## a-HfO2 slab with 6.7 surface OH per nm², butylsilane adsorbed, 1.19 nm² periodic slab, gas held at 10 Pa
transition-state theory on ωB97M-V//r²SCAN+rVV10 results
remark: not checked against measurements; one patch of a glass that a learned potential made
base-10 logarithm of the equilibrium fractional coverage of the intact adsorbate at 250 °C, without reactions: -4.9

## clean TiN (100) facet, reaction [CH3S]* + Mo(CO)6 → [CH3S]Mo(CO)5* + CO at a full inhibitor layer of methanethiol (bound by MeSH → CH3S* + ½ H2; 6.2 per nm²), less one molecule per cell,, 1.78 nm² periodic slab, gas held at 10 Pa
transition-state theory on optB88-vdW//r²SCAN+rVV10 results
remark: not checked against measurements; with estimated vibrations
Arrhenius activation energy of the reaction from the adsorbed state at 250 °C: 1.39 eV
log10 of the forward rate constant from the adsorbed state (s⁻¹) at 250 °C: -2.7
log10 of the backward rate constant (s⁻¹) at 250 °C: 9.2
log10 of the reaction probability at 250 °C: -15.5

## pristine Ru(0001), reaction [C4H9S]* + Si(OH)(OtBu)3 → OH* + [C4H9S]Si(OtBu)3 (Si(OH)(OtBu)3 = tris(tert-butoxy)(hydroxy)silane) at a full inhibitor layer of butanethiol (bound by BuSH → C4H9S* + ½ H2; 5.7 per nm²), surface cell area 1.57 nm²
r²SCAN+rVV10 results
remark: not checked against measurements; a surface atom is drawn up, over an unknown barrier; an inhibitor lifts off the surface, over an unknown barrier; from a constrained structure, not a true saddle; its electronic state is in doubt
apparent activation energy relative to the separated reactants: 7.67 eV
activation barrier relative to the adsorbed state: 8.42 eV

## clean RuO2 (110) facet, reaction Hf(NMe2)4 → C8H23HfN4* + H* (by C-H scission; Hf(NMe2)4 = tetrakis(dimethylamido)hafnium), surface cell area 1.18 nm²
RPBE//r²SCAN+rVV10 results
remark: r2SCAN+rVV10 missed its lab check on barriers; its electronic state is in doubt; r2SCAN+rVV10's magnetism here may be an artefact
activation barrier relative to the adsorbed state: 0.26 eV
apparent activation energy relative to the separated reactants: 0.01 eV

## pristine Mo(110), reaction C5H9O* + H2 → C5H10O + H* at a full inhibitor layer of pivalic acid (bound by tBuCOOH → C5H9O* + O* + ½ H2; 2.6 per nm²), surface cell area 1.54 nm²
RPBE//r²SCAN+rVV10 results
remark: r2SCAN+rVV10 missed its lab check on layers' densities and losses
reaction energy before product desorption, relative to the separated reactants: -0.17 eV
reaction energy from the separated reactants to the separated products: 0.12 eV
reaction energy including product desorption, relative to the separated reactants, with the surface annealed: -0.05 eV
desorption energy E_des of the gas-phase product: 0.29 eV

## a-SiO2 slab with 4.1 surface OH per nm², reaction [C6H5O]* + MoCl5 → Cl* + [C6H5O]MoCl4 at a full inhibitor layer of phenol (bound by phenol + OH* → C6H5O* + H2O; 4.1 per nm²), less one molecule per cell,, 1.45 nm² periodic slab, gas held at 10 Pa
transition-state theory on optB88-vdW//r²SCAN+rVV10 results
remark: not checked against measurements; one patch of a glass that a learned potential made; the slab has a lower form; with estimated vibrations
k_B T² d ln k_des/dT for the gaseous product at 400 °C: 1.15 eV
log10 of the rate coefficient for desorption of the gaseous product in s⁻¹ at 400 °C: 11.0

## bare Cu(111), reaction Ru(PhEt)(Et-chd) → Ru(Et-chd)* + PhEt* (Ru(PhEt)(Et-chd) = (1-ethyl-1,4-cyclohexadiene)(ethylbenzene)ruthenium) at a full inhibitor layer of acetylacetone (enol) (bound by Hacac → C5H7O2* + ½ H2; 2.7 per nm²), less one molecule per cell,, 1.48 nm² cell
rev-vdW-DF2//r²SCAN+rVV10 results
remark: not checked against measurements; from a constrained structure, not a true saddle; the inhibitors move aside, over an unknown barrier
apparent activation energy relative to the separated reactants: -0.55 eV
activation barrier relative to the adsorbed state: 0.42 eV
increase in TS energy caused by the inhibitor, relative to the uninhibited surface, each at its best site: -0.52 eV

## bare W(110), reaction [C5H4N]* + Mo(cht)(CO)3 → [C5H4N]Mo(cht)(CO)2* + CO (Mo(cht)(CO)3 = tricarbonyl(cycloheptatriene)molybdenum) at a full inhibitor layer of pyridine (bound by pyridine → C5H4N* + ½ H2; 4.7 per nm²), less one molecule per cell,, 1.48 nm² cell, gas at 10 Pa
transition-state theory on r²SCAN+rVV10 results
remark: not checked against measurements; from a constrained structure, not a true saddle; the true top may be higher; with estimated vibrations
log10(A / s⁻¹) for the reaction from the adsorbed state at 250 °C: 9.4